ZnAu3(111) surface (Pm-3m, no. 221), 7.0 Å thick layer
functional: GGA-PBEsol
workfunction: 5.03 eV

Ga3PAs2(100) surface (Imm2, no. 44), 7.9 Å thick layer
functional: GGA-PBE
remark: doubtful: it includes the strain energy of another functional's geometry
surface energy: 0.60 J m⁻²

trisodium vanadate (Na3VO4) (I-42m, no. 121), (100)-oriented surface, 5.0 Å thick layer
functional: r²SCAN
VBM depth below vacuum: 4.84 eV

Nb4Ta2C3 (Cm, no. 8), Sn on the Ta site (site 2 of 2), substitution level 1/6
functional: r2SCAN+SOC
remark: doubtful: it includes the strain energy of another functional's geometry
ΔE_sub: 3.01 eV

ordered Cd0.5Zn0.5Se(010) surface (Cm, no. 8), 4.1 Å thick layer
functional: GGA-PBEsol
mean distance to the closest neighbouring atom: 2.418 Å
height difference between the highest and lowest nuclei in the film: 2.962 Å
smallest interatomic separation: 2.364 Å

Ta2ScYO8 (P2, no. 3)
functional: GGA-PBE
remark: doubtful
hole effective mass (harmonic mean over directions): 2.770 m0

B20 ruthenium monosilicide(001) surface, 4.7 Å thick layer
functional: GGA-PBE
workfunction: 4.58 eV

AgCo(11-20) surface (P-6m2, no. 187), 5.3 Å thick layer
functional: GGA-PBEsol
mean distance to the closest neighbouring atom: 2.401 Å
height difference between the highest and lowest nuclei in the film: 4.256 Å
smallest interatomic separation: 2.189 Å

WSeTe, neutral Se vacancy defect in a sheet, 36-atom cell, chemical potentials of the pure elements
functional: r²SCAN
formation enthalpy: 3.31 eV

Si2GeC (P-4m2, no. 115)
functional: PBE+D2
density of states within about 0.4 eV of the Fermi energy: 0.168 states/eV per atom

ScGe2SbSe5 (P3m1, no. 156), nanosheet, 1-layer slab
functional: rev-vdW-DF2
enthalpy of formation: -0.62 eV/atom

cadmium(II) telluride (CdTe), slab model of the (110) surface, film thickness ~9 Å
functional: HSE06@PBE
CBM depth below vacuum: 3.53 eV